Q: What does HISS give for an O vacancy near the interface of SiO2 on 4H-SiC(11-20) (2.0 Å into the amorphous SiO2 from interface 1, at a site bonded to 2 Si) (remark: one site in one model; one charge is only metastable; the carrier is trapped on other atoms nearby; the same calculation in HSE06 missed its lab check)?
A: The 0/-1 CTL referenced to the 4H-SiC VBM is 3.75 eV.